DFT results

formula  symmetry  case  method  remark  result
GaInZnO4  R3m  Mn(Ga) defect, ordered host lattice, charge-neutral defect with 4 unpaired electron spins, N_defect = 1 x 10^20 cm^-3  HSE06 (partly with r2SCAN force constants) + T-matrix and Boltzmann transport  the same calculation in r2SCAN missed its lab check; leaves out scattering by the defect's spin or reorientation; the real, disordered material conducts heat much less well  mean phonon-defect scattering rate from the force-constant change alone (0.5 THz) 0.0023 ns⁻¹; mean phonon-defect scattering rate from the force-constant change alone (1 THz) 0.032 ns⁻¹; mean phonon-defect scattering rate from the force-constant change alone (1.5 THz) 0.16 ns⁻¹; mean phonon-defect scattering rate from the force-constant change alone (2 THz) 0.59 ns⁻¹; mean phonon-defect scattering rate from the force-constant change alone (3 THz) 14 ns⁻¹; mean phonon-defect scattering rate from the force-constant change alone (4 THz) 10 ns⁻¹
monoclinic Ga2O3  -  Si(Ga)-Ti(Ga) complex, +1 charge state, Ga sites with CN = 4 and CN = 6, Cs symmetry  PBEsol at r2SCAN's lattice  -  mean distance from Si to 4 O neighbours (for the defect's Si) 1.659 Å
sphalerite-type Al0.75Sc0.25N with Zn and Ti occupying 8.33% and 8.33% of the cation sublattice, respectively  -  fully relaxed, single Al28Sc12Ti4Zn4N48 SQS  r2SCAN+rVV10  -  effective coordination number of Ti 3.9; mean bond length of Ti 1.924 Å; effective coordination number of N 3.8; mean bond length of N 1.945 Å
diamond cubic Si  -  Au(Si)-S(Si) complex, charge 0, spin 1/2, about Cs symmetry, nucleus: Si with 3 Si at 2.32 to 2.36 Å and 1 Au at 2.38 Å, 2.38 Å from the atom with the most spin, mean of 2 alike  r2SCAN on HSE06 geometries  -  net spin on the atom (in its Voronoi cell) 0.181 electrons
the reaction CH2C(CH)N* → CHC(CH)N* + H* on Co/Si-terminated CoSi2(110)  -  -  harmonic transition-state theory on optB88-vdW//rev-vdW-DF2  the same calculation in rev-vdW-DF2 missed its lab check on barriers  log10 of the forward rate constant in s⁻¹ (200 °C) 7.4; log10 of the forward rate constant in s⁻¹ (300 °C) 8.4; log10 of the forward rate constant in s⁻¹ (400 °C) 9.2; log10 of the backward rate constant in s⁻¹ (300 °C, per site at unit coverages) 10.3
bixbyite In2O3  Ia-3  Ag(In) defect, In sublattice position coordinated by 6 O atoms, mean separation 2.19 Å, total spin magnetization 0 μB (charge state 0), 1 μB (charge state -1)  DD-r2SCAN  such values missed their lab check  relaxation energy (charge 0, from the geometry of charge -1) 0.99 eV; Huang Rhys factor (charge 0, from the geometry of charge -1) 21; effective phonon energy (charge 0, along the 0/-1 configuration coordinate) 43 meV; relaxation energy (charge -1, from the geometry of charge 0) 1.13 eV; Huang Rhys factor (charge -1, from the geometry of charge 0) 26; effective phonon energy (charge -1, along the 0/-1 configuration coordinate) 40 meV
ZrSi2  Cmcm  Ti on Zr's site  optB86b-vdW on r2SCAN geometries  not checked against measurements  solution energy (against bulk Ti and bulk Zr) 0.57 eV
wurtzite AlN  -  Mg(Al)-V(Al) complex, μ_tot(q = -2) = 2 μB, μ_tot(q = -3) = 1 μB  HISS  the pair isn't bound at some charges; such values missed their lab check  emission width at 0 K (electron capture at charge -2) 0.60 eV; emission width at 0 K (hole capture at charge -3) 0.58 eV